Calculated properties

Q: What does CCSD(T)//ωB97X-D3(BJ) give for the homogeneous gas-phase protolytic reaction between BCl(OCH3)2 and CH3OH producing B(OCH3)3 and HCl?
A: The molar reaction enthalpy Δ_rH at T = 298 K is -46.0 kJ mol⁻¹.

Q: What does a mean-field microkinetic model on RPBE//rev-vdW-DF2 (worse than guessing on published processes) give for the Co(iPr-DAD)2/purge/SiCl4/purge/H2/purge cycle for thermal ALD of CoSi2 on Co/Si-terminated CoSi2(110) (doses: 10 Pa for 2 s then 100 Pa for 10 s then 100 Pa for 10 s, with 5 s purges, iPr-dad: 1,4-diisopropyl-1,4-diazabutadiene) (remark: this model missed its lab check; the model has no sink for the precursor's carbon, so any that stays limits growth; some by-products' volatility is assumed; no growth of CoSi2; that may be false, as this functional puts deposition too far uphill)?
A: The net Co atom uptake per ALD cycle at 400 °C is 0.00 atoms/nm² and the net Si atom uptake per ALD cycle at 400 °C is 0.00 atoms/nm².